{"compound": "Y2LuScO6", "space_group": "P-6m2, hexagonal", "method": "GGA-PBEsol", "hole mass (harmonic mean over directions) [m_e]": 1.035, "shear modulus (Hill average) [GPa]": 68.11, "Young's modulus (Hill average) [GPa]": 178.3, "elastic constant C11 [GPa]": 259.8, "elastic constant C12 [GPa]": 140.8}
{"compound": "ordered In0.25Al0.75P", "space_group": "Pm, monoclinic", "system": "pressure: 1.5 GPa", "method": "GGA-PBEsol", "hole mass (harmonic mean over directions) [m_e]": 0.374}
{"compound": "Ga3AlIn2N6", "space_group": "P31m, trigonal", "system": "-1.5% uniaxial strain parallel to [1-100]", "method": "GGA-PBEsol", "hole mass (harmonic mean over directions) [m_e]": 0.373, "energy relative to the unstrained cell [meV/atom]": 2.072, "uniaxial stress, positive in tension [GPa]": -3.575}
{"compound": "ScSbSeTe2", "system": "sheet, +2% biaxial strain in its plane", "method": "r²SCAN", "hole mass (harmonic mean over directions) [m_e]": 0.256, "energy relative to the unstrained cell [meV/atom]": 6.431, "mean in-plane stress, positive in tension [N/m]": 1.663}
{"compound": "LiAuCl2", "space_group": "R-3m, rhombohedral", "system": "with the lattice vectors of LiAgCl2", "method": "r²SCAN", "hole mass (harmonic mean over directions) [m_e]": 0.964}
{"compound": "MgZnO2", "space_group": "P4/mmm", "system": "+2% uniaxial strain along [100], other dimensions held", "method": "GGA-PBE", "remark": "doubtful", "hole mass (harmonic mean over directions) [m_e]": 0.744}
{"compound": "InGa2AlO6", "space_group": "R3", "method": "GGA-PBEsol", "remark": "doubtful", "hole mass (harmonic mean over directions) [m_e]": 1.596}
{"compound": "CsH2SbO4", "space_group": "P21", "system": "-1.5% biaxial strain in the (001) plane", "method": "revPBE", "remark": "doubtful", "hole mass (harmonic mean over directions) [m_e]": 8.751}
{"compound": "SrZrO3", "space_group": "Pm-3m, cubic", "system": "with the lattice vectors of SrTiO3", "method": "LAK", "remark": "doubtful", "hole mass (harmonic mean over directions) [m_e]": 0.569}
{"compound": "Ta2S5", "space_group": "Pbam, orthorhombic", "method": "r²SCAN", "remark": "doubtful", "hole mass (harmonic mean over directions) [m_e]": 0.690}
{"compound": "rutile TiO2", "space_group": "P42/mnm", "method": "AM05", "hole mass (harmonic mean over directions) [m_e]": 2.723, "experimental value": "TiO2 (anatase, I41/amd): hole mass = 0.8 m_e (298 K)"}
{"compound": "SnSiO4", "space_group": "Cmmm", "system": "+4.5% shear strain between [010] and [100]", "method": "GGA-PBEsol", "hole mass (harmonic mean over directions) [m_e]": 1.517, "energy relative to the unstrained cell [meV/atom]": 3.909, "shear stress [GPa]": 2.820}
{"compound": "Zn4GeSiO8", "space_group": "I-4", "method": "PBEsol+D3", "hole mass (harmonic mean over directions) [m_e]": 3.266}
{"compound": "Sr2ZrHfO6", "space_group": "P4/mmm", "system": "at 8 GPa", "method": "r²SCAN", "remark": "doubtful", "hole mass (harmonic mean over directions) [m_e]": 1.220}
{"compound": "Al3AsSb2", "space_group": "Cc", "method": "GGA-PBEsol", "hole mass (harmonic mean over directions) [m_e]": 0.193, "energy relative to the Imm2 order [meV/atom]": -2.486}
{"compound": "ordered Ge2.5Si0.5N4", "space_group": "I-4, tetragonal", "method": "GGA-PBE", "remark": "doubtful", "hole mass (harmonic mean over directions) [m_e]": 1.481}